First-principles data

According to rVV10, C6H21AlN3P (Cc) has an average Al-site bond length (3 nearest neighbors) of 1.610 angstrom.
According to PBEsol+SOC, La3FeO6 (Cmc21) has a magnetic moment per atom of 0.50 μB per atom.